Calculated properties

Within r²SCAN molecular dynamics, one impact of a neutral 50 eV Ar atom on Si(111) bearing one H on each top Si atom, 7.8 per nm² of these then exchanged for Cl (normal-incidence trajectory, lateral offset 1.72 Å from Cl (2.1 Å above top) and 1.72 Å from Si (at top), T = 0 K, evaluated when the force on the projectile is greatest) (remark: the slab is thin for this impact; one trajectory, not a mean) is found to have a projectile depth d below the host's uppermost atom (d < 0 above it) of 2.70 Å.